Simulation summary

formula; case; functional; remark; result
interstitial nitrogen near the interface between amorphous HfO2 and the underlying amorphous InGaZn4O7; 0.6 Å into the amorphous HfO2 from interface 2, bonded to 3 O at charge +5, bonded to 1 Hf + 1 In + 1 O + 1 Zn at charge -1; hybrid DFT (HSE06); "one site in one model; a metastable level; includes a wider rearrangement of the stack; this method missed its lab check"; "E(+1/0) − EV, with EV of amorphous InGaZn4O7 2.41 eV; CTL (+1/0) depth below the a-InGaZn4O7 CBM 0.07 eV; E(+1/0) − EV, with EV of amorphous HfO2 2.41 eV; CTL (+1/0) depth below the a-HfO2 CBM 3.15 eV"
interstitial gallium near the interface between amorphous Al2O3 and the underlying amorphous InGaZn4O7; depth 1.0 Å in amorphous InGaZn4O7 measured from interface 1, bonds to 5 O in the +3 charge state and to 3 O and 1 Zn in the +1 state; hybrid DFT (HSE06); "one site in one model; a metastable level; includes a wider rearrangement of the stack; the defect moves or rebonds away from this site; this method missed its lab check"; "E(+2/+1) − EV, with EV of amorphous InGaZn4O7 2.04 eV; CTL (+2/+1) depth below the a-InGaZn4O7 CBM 0.43 eV; E(+2/+1) − EV, with EV of amorphous Al2O3 1.93 eV; CTL (+2/+1) depth below the a-Al2O3 CBM 3.51 eV"